DFT results

Calculations on WCrOs in Imma with PET-OMat-S (machine-learned potential) (remark: without LO-TO splitting) yield a highest zone-center phonon of 323 cm⁻¹.
With PET-OMat-S (machine-learned potential), we obtain for CrCu<sub>4</sub>Rh<sub>2</sub>Pd in No. 115 (remark: without LO-TO splitting) a highest zone-center phonon of 259 cm⁻¹.
With DFT (PBEsol), we obtain for ScSb<sub>2</sub>O<sub>4</sub>Cl in No. 123 (remark: without LO-TO splitting) a highest zone-center phonon of 578 cm⁻¹.
With PET-OMat-S (machine-learned potential), we obtain for Fe4Rh in I4/m (remark: without LO-TO splitting) a highest zone-center phonon of 283 cm⁻¹.
With SevenNet-l3i5 (machine-learned potential), we obtain for Ca<sub>2</sub>MgAsN in No. 123 (remark: without LO-TO splitting) a highest zone-center phonon of 538 cm⁻¹.
Calculations on Rh<sub>2</sub>Pt<sub>7</sub> in No. 162 with DFT (PBEsol) (remark: without LO-TO splitting) yield a highest zone-center phonon of 200 cm⁻¹.
With DFT (PBEsol), we obtain for PbOsF6 in R-3m (remark: without LO-TO splitting) a highest zone-center phonon of 616 cm⁻¹.
With MACE-MPA-0 (machine-learned potential), we obtain for ScSn<sub>2</sub>TaO<sub>6</sub> in No. 123 (remark: without LO-TO splitting) a highest zone-center phonon of 726 cm⁻¹.
With PET-OMat-S (machine-learned potential), we obtain for Mn3Fe3PtNi in P4mm (remark: without LO-TO splitting) a highest zone-center phonon of 267 cm⁻¹.
With PET-OMat-S (machine-learned potential), we obtain for Cd<sub>3</sub>Zn<sub>3</sub>S<sub>2</sub>Te<sub>4</sub> in No. 156 (remark: without LO-TO splitting) a highest zone-center phonon of 291 cm⁻¹.
With MACE-MPA-0 (machine-learned potential), we obtain for Ni<sub>4</sub>Cu<sub>5</sub> in No. 139 (remark: without LO-TO splitting) a highest zone-center phonon of 239 cm⁻¹.
With DFT (PBEsol), we obtain for CaAl2Te4 in I422 (remark: without LO-TO splitting) a highest zone-center phonon of 343 cm⁻¹.